{"formula": "bare W(110) slab", "case": "inhibitor layer of CF3C2H4SH (bound by CF3C2H4SH → C3H4SF3* + ½ H2), 1.48 nm² cell", "xc": "RPBE//r2SCAN+rVV10", "remark": "r2SCAN+rVV10 missed its lab check on layers' densities and losses; its electronic state is in doubt", "differential reaction energy per molecule between coverages of 4 and 4.7 nm⁻² [eV]": -1.14, "differential reaction energy per molecule between coverages of 4.7 and 5.4 nm⁻² [eV]": 1.10, "differential reaction energy per molecule between coverages of 5.4 and 6.1 nm⁻² [eV]": 0.72, "differential reaction energy per molecule between coverages of 6.1 and 6.7 nm⁻² [eV]": 7.25}
{"formula": "HfO2(-111) (monoclinic, clean surface)", "case": "ordered monolayer of the thiol C6H6S (R-SH → RS* + H*, R = phenyl, H* on a surface anion)", "xc": "BEEF-vdW on rev-vdW-DF2 geometries", "remark": "not checked against measurements; a small difference, which magnifies errors; at one density or more, protons moved, so the layer isn't quite the equation's product", "incremental reaction energy per added molecule (2.29 → 4.58 nm⁻², negative if exothermic) [eV]": -0.1}
{"formula": "hydroxylated α-Al2O3(0001), with 15.3 bridging OH per nm²", "case": "ordered monolayer of the aminosilane C8H21NSi (O-H* + R-SiMe2(NMe2) → O-SiMe2R* + HNMe2, R = butyl)", "xc": "optB88-vdW on rev-vdW-DF2 geometries", "remark": "not checked against measurements; a small difference, which magnifies errors", "incremental reaction energy per added molecule (2.04 → 2.56 nm⁻², negative if exothermic) [eV]": -0.9, "incremental reaction energy per added molecule (2.56 → 3.41 nm⁻², negative if exothermic) [eV]": 2.7}
{"formula": "hydroxylated α-cristobalite SiO2(101) with 4.9 OH/nm² as single silanols", "case": "ordered monolayer of the silanetriol C11H24O3Si (O-H* + R-Si(OH)3 → O-Si(OH)2R* + H2O, R = undec-10-enyl)", "xc": "optB88-vdW on rev-vdW-DF2 geometries", "remark": "not checked against measurements; the silanes aren't cross-linked; a small difference, which magnifies errors", "incremental reaction energy per added molecule (2.45 → 4.90 nm⁻², negative if exothermic) [eV]": -1.9}
{"formula": "bare Cu(111) slab", "case": "inhibitor layer of aniline (bound by aniline → C6H6N* + ½ H2), 1.48 nm² cell", "xc": "RPBE//r2SCAN+rVV10", "remark": "r2SCAN+rVV10 missed its lab check on layers' densities and losses", "differential reaction energy per molecule between coverages of 0 and 0.7 nm⁻² [eV]": 1.34, "differential reaction energy per molecule between coverages of 0.7 and 1.3 nm⁻² [eV]": 1.43, "differential reaction energy per molecule between coverages of 1.3 and 2 nm⁻² [eV]": 1.14, "differential reaction energy per molecule between coverages of 2 and 2.7 nm⁻² [eV]": 1.17, "differential reaction energy per molecule between coverages of 2.7 and 3.4 nm⁻² [eV]": 0.97, "differential reaction energy per molecule between coverages of 3.4 and 4 nm⁻² [eV]": 1.04}
{"formula": "bare Mo(110) slab", "case": "inhibitor layer of pyridine (bound by pyridine → C5H4N* + ½ H2), 1.54 nm² cell", "xc": "r2SCAN+rVV10", "remark": "this method missed its lab check on layers' densities and losses", "differential reaction energy per molecule between coverages of 3.9 and 4.6 nm⁻² [eV]": -0.90, "differential reaction energy per molecule between coverages of 4.6 and 5.2 nm⁻² [eV]": 0.17}
{"formula": "bare Ru(0001) slab", "case": "inhibitor layer of benzoic acid (bound by PhCOOH → C7H5O2* + ½ H2), 1.57 nm² cell", "xc": "RPBE//r2SCAN+rVV10", "remark": "r2SCAN+rVV10 missed its lab check on layers' densities and losses", "differential reaction energy per molecule between coverages of 0 and 0.6 nm⁻² [eV]": -0.69, "differential reaction energy per molecule between coverages of 0.6 and 1.3 nm⁻² [eV]": -0.55, "differential reaction energy per molecule between coverages of 1.3 and 1.9 nm⁻² [eV]": -0.45, "differential reaction energy per molecule between coverages of 1.9 and 2.5 nm⁻² [eV]": 0.63}